Calculated properties

single Pt adatom on a free monolayer of MoS2, with one top S in 16 missing, unreacted with the surface; HSE06+D3(BJ)//r²SCAN+rVV10 (remark: the same calculation in r2SCAN+rVV10 missed its lab check); binding energy against the free atom (positive if bound) 5.83 eV
single Ti adatom on α-cristobalite SiO2(101) with 4.9 F per nm², unreacted with the surface; rev-vdW-DF2 (remark: the same calculation in r2SCAN+rVV10 missed its lab check; rests on an intact structure that is metastable against reacting with the surface); binding energy against the free atom (positive if bound) 0.28 eV
single ruthenium adatom on the (111) surface of TiN with a full monolayer of oxygen where the next nitrogen layer would be, unreacted with the surface; r²SCAN+rVV10 (remark: this method missed its lab check; an idealized termination); binding energy against the free atom (positive if bound) 2.89 eV
Ta/Si(100)-p(2×2) (single adatom, clean surface with buckled dimers), unreacted with the surface; r²SCAN+rVV10 (remark: this method missed its lab check; may include a change of the surface itself); binding energy against the free atom (positive if bound) 6.87 eV
a single Au adatom on bare MgO(100), unreacted with the surface; HSE06+D3(BJ)//r²SCAN+rVV10 (remark: the same calculation in r2SCAN+rVV10 missed its lab check); binding energy against the free atom (positive if bound) 1.16 eV